| Formula | System | Method | Remark | Result |
|---|---|---|---|---|
| α-Al₂O₃ | As_O, μ_tot(q = +1) = 0 μB, μ_tot(q = 0) = 1 μB | r2SCAN | this method missed its lab check | (+/0) CTL above the VBM 2.91 eV; (+/0) CTL below the CBM 4.24 eV |
| first transition state in the aqueous cleavage of the Si-C bond of SiF3-CH2Si(OH)3 (a cluster model of SiC or SiCO) by OH⁻ | 3 further explicit waters, etchant at 1 mol/L, associative path; at this point: 2 Si-O bonds form and H transfer | ωB97M-V/SMD//B3LYP-D4 | - | bond order (Wiberg) of the Si–C linkage to the departing fragment 0.79; intrinsic atomic orbital partial charge on the central silicon atom 1.91 e; IAO atomic charge on the departing C atom -1.17 e |
| isolated Co adatom on Pt(111) under 3% biaxial tensile strain | - | PBEsol | the same calculation in r2SCAN+rVV10 missed its lab check on metal adatoms | energy change on adsorbing an isolated atom on the surface (negative if bound) -4.826 eV |
| a Si dangling bond (backed by two Si and one O) near the interface of SiO2 on Si(001) | 1.2 Å into the Si from interface 1, total charge 0, reaction: Si• + HF → Si-F + H | LC-ωPBE | one path at one site in one model; not checked against measurements | energy of the separated products relative to the separated reactants -0.40 eV |